According to DFT-HSE06, Y on Hf's site in monoclinic HfO2 in P21/c (charge +1, spin 1, about C1 symmetry, nucleus: O with 3 Hf at 2.04 to 2.16 Å, 2.7 Å from the atom with the most spin) (remark: a lower, rearranged state exists) has an oxygen-17 hyperfine interaction tensor eigenvalue closest to zero of 0.04 MHz, an intermediate-magnitude principal value of the ¹⁷O hyperfine tensor of -0.29 MHz, a largest-magnitude principal value of the ¹⁷O hyperfine tensor of -19.1 MHz and a core spin-polarisation contribution to A_iso(¹⁷O) of 5.37 MHz.

At the DFT-HSE06 level, the P_Si-V_O complex in low quartz (SiO2) (charge 0, spin 1/2, about C1 symmetry, nucleus: O with 1 P at 1.60 Å and 1 Si at 1.63 Å, 3.43 Å from the atom with the most spin) shows an oxygen-17 hyperfine interaction tensor eigenvalue closest to zero of -3.47 MHz, an intermediate-magnitude principal value of the ¹⁷O hyperfine tensor of 6.29 MHz, a largest-magnitude principal value of the ¹⁷O hyperfine tensor of 8.04 MHz and a core spin-polarisation contribution to A_iso(¹⁷O) of 1.83 MHz.